We ran r²SCAN+rVV10 on Fe(110) on C(001) (diamond structure) and found that its interlayer distance at the interface is 1.62 Å.
We ran r²SCAN+rVV10 with HSE06 band edges on R3m MoS2(0001) on I-42d CuBS2(110) and found that its VBO (MoS2 − CuBS2) is 0.34 eV and its CBO (MoS2 − CuBS2) is -0.98 eV.
When Ga replacing Ge or Si at the interface of SiO2 grown on Si0.75Ge0.25(001) (1.66·10¹⁴ at./cm²) is calculated with HSE06 hybrid DFT (remark: a nearly equal site gives another shift; includes band bending; an idealized interface; this method failed its lab check), the upward shift of the SiO2 band edges relative to those of Si0.75Ge0.25 caused by the dopant is 0.28 eV.
We ran r²SCAN+rVV10 on tetragonal Ta2Ni(101) on AlB2-type YSi2(10-10) and found that its work of separation (WoS) is 4.41 J/m^2, its minimum interfacial distance is 2.16 Å and its work function difference (Ta2Ni minus YSi2) is -0.17 eV.
We ran r2SCAN meta-GGA on HfOs on a Si(111) substrate and found that its energy per unit interface area is 0.99 J/m^2.
When HfSi2(010)/Si(001) interface with C substituted for Si (1.69·10¹⁴ at./cm²) is calculated with HSE06 hybrid DFT (remark: another sort of site lies lower; the contact is strongly strained; a lone dopant may differ; an idealized interface; the same calculation in r2SCAN failed its lab check), the segregation energy from bulk Si is -0.32 eV, the segregation energy from bulk HfSi2 is -1.34 eV and the solute partitioning energy from silicon into HfSi2 is 1.01 eV.
When I-42m Zr3GeO8(001) on Fm-3m K2PtCl6(100) is calculated with r²SCAN+rVV10 with HSE06 band edges, the VBO (Zr3GeO8 − K2PtCl6) is -1.30 eV and the CBO (Zr3GeO8 − K2PtCl6) is 1.49 eV.
We ran r²SCAN+rVV10 with HSE06 band edges on tetragonal CuGaS2(103)/tetragonal CuAlS2(103), coincidence cell 4 (remark: not checked against measurements) and found that its VBO (CuGaS2 − CuAlS2) is 0.29 eV and its CBO (CuGaS2 − CuAlS2) is -0.66 eV.
We ran r²SCAN+rVV10 on rhombohedral PdCoO2(01-12) on orthorhombic PtSi(100) and found that its work of separation (WoS) is 2.17 J/m^2, its minimum interfacial distance is 1.69 Å and its work function difference (PdCoO2 minus PtSi) is 0.02 eV.
When Nb6C5 on Ga2AsSb(110) is calculated with r2SCAN meta-GGA, the energy per unit interface area is 1.45 J/m^2.
When tetragonal AlGaAs2(100) [zincblende (110)]/tetragonal CdSnP2(110) is calculated with r²SCAN+rVV10 with HSE06 band edges (remark: not checked against measurements), the VBO (AlGaAs2 − CdSnP2) is 0.06 eV and the CBO (AlGaAs2 − CdSnP2) is 0.61 eV.
We ran r²SCAN+rVV10 on Cu(111) bonded to WSi-terminated W5Si3(110) (W5Si3 structure) and found that its interfacial cleavage energy is 3.74 J/m^2, its W_adh (upper limit 2 × metal surface energy) is 3.71 J/m^2, its equilibrium wetting angle θeq is 0 ° and its interlayer distance at the interface is 1.86 Å.